formula; system; theory; remark; net Pt growth per cycle (400 °C) [atoms/nm²]; net Si growth per cycle (400 °C) [atoms/nm²]
PtSi deposition on the Si-terminated (011) face of PtSi (indexed with b < a < c) by thermal ALD with successive exposures to Pt(C5H7O2)2 and Si₃H₈; doses: 10 Pa for 2 s then 100 Pa for 10 s, with 5 s purges, acac: acetylacetonate; a mean-field microkinetic model on r2SCAN+rVV10//rev-vdW-DF2 (worse than guessing on published processes); "this model missed its lab check; the model has no sink for the precursor's carbon, so any that stays limits growth; saturation is unsure, as dense layers rebuild the surface; no growth of PtSi, with solid SiO2 favoured; that may be false, as this functional puts deposition too far uphill"; 0.00; 0.00